Computed values

When electrons as charge carriers in AlNa3P2 [Ibam, orthorhombic] is calculated with HSE06+SOC, the absolute Seebeck coefficient S(T = 300 K) at doping level N = 1e+18 cm⁻³ is -479 μV K⁻¹, the absolute Seebeck coefficient S(T = 300 K) at doping level N = 1e+19 cm⁻³ is -284 μV K⁻¹, the absolute Seebeck coefficient S(T = 300 K) at doping level N = 1e+20 cm⁻³ is -112 μV K⁻¹ and the absolute Seebeck coefficient S(T = 300 K) at doping level N = 1e+21 cm⁻³ is -35 μV K⁻¹.
We ran HSE06+SOC on electrons as charge carriers in ordered Mg0.5Zn0.5Se [Pna21, orthorhombic] and found that its absolute Seebeck coefficient S(T = 300 K) at doping level N = 1e+18 cm⁻³ is -273 μV K⁻¹, its absolute Seebeck coefficient S(T = 300 K) at doping level N = 1e+19 cm⁻³ is -106 μV K⁻¹ and its absolute Seebeck coefficient S(T = 300 K) at doping level N = 1e+20 cm⁻³ is -27 μV K⁻¹.
When electrons as charge carriers in Cr2Ag2O7 [P-1, triclinic] is calculated with HSE06+SOC, the absolute Seebeck coefficient S(T = 300 K) at doping level N = 1e+18 cm⁻³ is -722 μV K⁻¹, the absolute Seebeck coefficient S(T = 300 K) at doping level N = 1e+19 cm⁻³ is -524 μV K⁻¹, the absolute Seebeck coefficient S(T = 300 K) at doping level N = 1e+20 cm⁻³ is -326 μV K⁻¹ and the absolute Seebeck coefficient S(T = 300 K) at doping level N = 1e+21 cm⁻³ is -131 μV K⁻¹.
We ran r2SCAN+SOC on electrons in Ca3Ga2N4 [C2/c] and found that its absolute Seebeck coefficient S(T = 300 K) at doping level N = 1e+18 cm⁻³ is -330 μV K⁻¹, its absolute Seebeck coefficient S(T = 300 K) at doping level N = 1e+19 cm⁻³ is -149 μV K⁻¹ and its absolute Seebeck coefficient S(T = 300 K) at doping level N = 1e+20 cm⁻³ is -43 μV K⁻¹.